Cu₇Nb (Fm3̄m, #225); PBEsol+DMFT; maximum long-time d-shell magnetic moment in the paramagnetic phase: 1.062 μB; maximum equal-time d-shell moment: 2.026 μB; mass enhancement factor: 1.619
Ni3In (P63/mmc), -0.8% uniaxial strain along [0001]; PBEsol+DMFT; maximum long-time d-shell magnetic moment in the paramagnetic phase: 0.180 μB; maximum equal-time d-shell moment: 1.002 μB; mass enhancement factor: 1.863
FeAuSb4 (P2/m), +3% biaxial strain in the (001) plane, other dimensions held; PBEsol+DMFT; maximum long-time d-shell magnetic moment in the paramagnetic phase: 0.614 μB; maximum equal-time d-shell moment: 1.761 μB; mass enhancement factor: 1.489
BaCoO₂ (Cmme, #67); PBEsol+DMFT; maximum long-time d-shell magnetic moment in the paramagnetic phase: 2.862 μB; maximum equal-time d-shell moment: 2.891 μB
AuCNi₃ (Pm3̄m, #221); PBEsol+DMFT; maximum long-time d-shell magnetic moment in the paramagnetic phase: 0.195 μB; maximum equal-time d-shell moment: 1.060 μB; mass enhancement factor: 1.578
B₄Co₃Fe₄Pd (Amm2, #38), [100], [010] shear strain component = +3.6%; PBEsol+DMFT; maximum long-time d-shell magnetic moment in the paramagnetic phase: 1.033 μB; maximum equal-time d-shell moment: 1.999 μB; mass enhancement factor: 2.067
A15 AuTi₃; PBEsol+DMFT; maximum long-time d-shell magnetic moment in the paramagnetic phase: 0.210 μB; maximum equal-time d-shell moment: 1.665 μB; mass enhancement factor: 1.223
InNV₂ (P6₃/mmc, #194); PBEsol+DMFT; maximum long-time d-shell magnetic moment in the paramagnetic phase: 0.300 μB; maximum equal-time d-shell moment: 1.857 μB; mass enhancement factor: 1.364
NiOZr₃ (Cmcm, #63), under biaxial strain of +0.75% in the (010) plane; PBEsol+DMFT; maximum long-time d-shell magnetic moment in the paramagnetic phase: 0.050 μB; maximum equal-time d-shell moment: 1.059 μB; mass enhancement factor: 1.056
Mn₃SiTe₄ (I4̄2m, #121); PBEsol+DMFT (remark: not the ground state); maximum long-time d-shell magnetic moment in the paramagnetic phase: 3.966 μB; maximum equal-time d-shell moment: 4.028 μB
Co2AuCu2In (P3m1), at 8 GPa; PBEsol+DMFT; maximum long-time d-shell magnetic moment in the paramagnetic phase: 0.632 μB; maximum equal-time d-shell moment: 1.490 μB; mass enhancement factor: 2.143
Al₂CoCu (I4/mmm, #139); PBEsol+DMFT; maximum long-time d-shell magnetic moment in the paramagnetic phase: 0.223 μB; maximum equal-time d-shell moment: 1.324 μB; mass enhancement factor: 1.365
Ta5CoRu5Pt (Imm2), +6.75% shear strain between [010] and [001]; PBEsol+DMFT; maximum long-time d-shell magnetic moment in the paramagnetic phase: 0.270 μB; maximum equal-time d-shell moment: 1.502 μB; mass enhancement factor: 1.143
Al₄NbTa₂W₂ (C2/m, #12); PBEsol+DMFT; maximum long-time d-shell magnetic moment in the paramagnetic phase: 0.078 μB; maximum equal-time d-shell moment: 1.718 μB; mass enhancement factor: 1.016
NbGe (Immm), -0.75% uniaxial strain along [100]; PBEsol+DMFT; maximum long-time d-shell magnetic moment in the paramagnetic phase: 0.081 μB; maximum equal-time d-shell moment: 1.741 μB; mass enhancement factor: 1.105
AlFe₃Ti₂ (P4/mmm, #123), in the V₂Fe₃Al lattice; PBEsol+DMFT; maximum long-time d-shell magnetic moment in the paramagnetic phase: 0.192 μB; maximum equal-time d-shell moment: 1.622 μB; mass enhancement factor: 1.294
LaNi2C4 (I41/amd), on the lattice of LaNi2O4; PBEsol+DMFT; maximum long-time d-shell magnetic moment in the paramagnetic phase: 0.000 μB; maximum equal-time d-shell moment: 0.986 μB; mass enhancement factor: 1.032
Co₂GePdSi₂ (P4/mmm, #123), under 6 GPa pressure; PBEsol+DMFT; maximum long-time d-shell magnetic moment in the paramagnetic phase: 0.286 μB; maximum equal-time d-shell moment: 1.335 μB; mass enhancement factor: 1.498
Fe6CoPt2Mn (P4mm); PBEsol+DMFT; maximum long-time d-shell magnetic moment in the paramagnetic phase: 2.626 μB; maximum equal-time d-shell moment: 2.841 μB
Co₃Mn (P6₃/mmc, #194), under biaxial strain of +2% in the (0001) plane; PBEsol+DMFT; maximum long-time d-shell magnetic moment in the paramagnetic phase: 1.365 μB; maximum equal-time d-shell moment: 2.451 μB; mass enhancement factor: 2.060
O₄Ti₂Zn (Cmcm, #63), in the ZnAl₂O₄ lattice; PBEsol+DMFT; maximum long-time d-shell magnetic moment in the paramagnetic phase: 0.130 μB; maximum equal-time d-shell moment: 1.353 μB; mass enhancement factor: 1.304
F₆GaNiTl (P312, #149); PBEsol+DMFT; maximum long-time d-shell magnetic moment in the paramagnetic phase: 1.932 μB; maximum equal-time d-shell moment: 1.949 μB
Co₄Cr₃Fe (I4/mmm, #139), under biaxial strain of +1.5% in the (001) plane; PBEsol+DMFT; maximum long-time d-shell magnetic moment in the paramagnetic phase: 1.017 μB; maximum equal-time d-shell moment: 2.080 μB; mass enhancement factor: 1.747
BaCoGe₂Pb (I4mm, #107), in the BaPbRhGe₂ lattice; PBEsol+DMFT; maximum long-time d-shell magnetic moment in the paramagnetic phase: 0.421 μB; maximum equal-time d-shell moment: 1.449 μB; mass enhancement factor: 1.502